First-principles data

Sc2RuZn2 (I4/mmm), (101) surface, 12.6 Å film
functional: HSE
remark: doubtful: it includes the strain energy of another functional's geometry
surface energy γ: 1.8 J m-2

AuBi, (001) film, ca. 12 Å thick, outermost gold exchanged for silver
functional: SG4
vacuum work function: 4.2 eV

tetragonal Hg2Zn3S4Se (I-4m2, no. 119), neutral Se-on-Hg antisite defect, 30-atom simulation cell, with respect to the elemental phases
functional: HSE
energy of formation: 2.3 eV

scheelite TmVO4(001) surface, 5.5 Å slab
functional: N12
E_vac − E_CBM: 7.0 eV